Simulation summary

Crystal & Space group & Case & Functional & Result \\
\hline
trigonal In$_2$AlAsSb$_2$ & P3m1, #156 & neutral aluminum-on-antimony antisite defect (site 3 of 4), vs. pure elements, 36 atoms/cell & DFT (r2SCAN) & formation energy 2.4 eV \\
tetragonal Pd$_7$InGe$_2$(100) surface & I4/mmm, #139 & thickness t = 8.0 Å & DFT (r2SCAN) & work function 4.6 eV \\
orthorhombic TiSi$_4$C$_5$ & Imm2, #44 & neutral titanium-site vacancy, vs. pure elements, 50 atoms/cell & DFT-PBEsol & formation energy 6.5 eV \\
Sc2ZrAlC & P4/mmm & P substituting for C, 1 in 6 & DFT (r2SCAN) & a-axis lattice constant 4.529 Å; lattice constant c 4.605 Å; average of the 6 shortest interatomic distances from the doping site 2.417 Å; relative change in mean atomic volume 3.770 % \\